Calculated properties

r2SCAN+rVV10 predicts that the etch step Br2(g) → Br (held as an anion, near the surface but with no covalent bond to it) + Br (on its neighbour Si and the site's own Si), with the surface's Si-Si (the named bond) parted (the first reaction of Br2 near the Si-Si back bond of (*Si)2SiBr2; once the site has reacted with 1 Br2) on Si(100)(2×1)-Br, one Br atop each dimer atom (1.18 nm² cell) (remark: includes the strain of a crowded layer; one ligand starts as a bridge to another atom) has a Br···Br separation in the transition state, a bond that is broken of 2.34 Å and a lower bound on the magnitude of the transition-state imaginary frequency of 55 cm⁻¹.